PdAuO2 in P2/m; DFT-LDA; density of states N(E) averaged over approximately EF ± 0.4 eV 0.328 states/eV per atom
SrMgSSe in R3m; r²SCAN (remark: without LO-TO splitting); highest Γ-point phonon frequency 267 cm^-1
Mg2CuAlSe4 in I-42m, +3% biaxial strain in the (100) plane; r2SCAN+D4+SOC; E_strain 7.731 meV atom⁻¹; average in-plane stress (tensile positive) 1.711 GPa
RbNaLi2Se2 in P4mm; GGA-PBEsol (remark: doubtful); harmonic average of the effective mass of holes over crystal directions 0.901 m0
CaMnF6 in R-3, +1.5% biaxial strain in the (0001) plane; GGA-PBEsol; minimum optical phonon frequency ω_min at the Γ point (imaginary modes negative) 68.05 cm^-1
CsVOBrCl3 in P1, +1% biaxial strain in the (100) plane; HSE; computed minimum vertical band gap 2.218 eV
TaMoW2 in Fm-3m; PBEsol+DMFT; long-time d-shell moment in the paramagnet (maximum over sites) 0.000 μ_B; largest instantaneous d-shell magnetic moment 1.732 μ_B; mass enhancement m*/m 1.022
LaCoIn5 in P4/mmm; GGA-PBEsol; phonon-limited basal-plane resistivity at 300 K 11.92 μΩ-cm; c-axis resistivity due to electron-phonon scattering at 300 K 19.97 μΩ-cm; electron-phonon coupling strength λ 0.209; conduction-electron mean free path at 300 K 13.60 nm
HfZrPt2Ga4 in Amm2; HISS; density of states N(E) averaged over approximately EF ± 0.4 eV 0.270 states/eV per atom; highest phonon frequency at q = 0 for the cell used in the calculation 262.4 cm^-1
Nb6IrPd in I4/mmm; GGA-PBEsol; mean atomic volume 16.7 Å3/atom
In3AlAs2Sb2 in Pmm2, +3% uniaxial strain along [010], other dimensions held; PET-OMAD-S (machine-learned potential); E_strain 6.681 meV atom⁻¹; σ (uniaxial, tension positive) 2.366 GPa
Zr3Ti6CN2 in C2/m, +2.4% biaxial strain in the (001) plane; AM05; mean atomic volume 15.5 Å3/atom
SrMgSi3 in I-4m2; AM05+SOC (remark: doubtful: it includes the strain energy of another functional's geometry); ΔEf -0.17 eV atom⁻¹
Sr2Si2AsP3 in C2; HISS; computed bandgap 2.22 eV
MgZrIrGa in F-43m; RPA@r2SCAN; ΔEf -0.62 eV atom⁻¹
Li2BeSiTe4 in I-4; r2SCAN+D3(BJ)-ATM; mean atomic volume 27.0 Å3/atom